a learned potential, Reuss's bound at 300 K, on a structure that the potential relaxed and DFT didn't predicts that AlCu2S3 (space group Cc) has a MLIP-predicted bulk modulus (Reuss average) at room temperature of 82.9 GPa.
a learned potential, Reuss's bound at 300 K, on a structure that the potential relaxed and DFT didn't gives Ba2MgIrO6 (space group Fm-3m) a MLIP-predicted bulk modulus (Reuss average) at room temperature of 131.3 GPa.
a learned potential, Reuss's bound at 300 K, on a structure that the potential relaxed and DFT didn't gives NiPr (space group Cmcm) a MLIP-predicted bulk modulus (Reuss average) at room temperature of 67.8 GPa.
a learned potential, Reuss's bound at 300 K, on a structure that the potential relaxed and DFT didn't predicts that Ni3Mn (space group Pm-3m) has a MLIP-predicted bulk modulus (Reuss average) at room temperature of 158.7 GPa.
a learned potential, Reuss's bound at 300 K, on a structure that the potential relaxed and DFT didn't gives BaMn2O9P2 (space group C2) a MLIP-predicted bulk modulus (Reuss average) at room temperature of 72.2 GPa.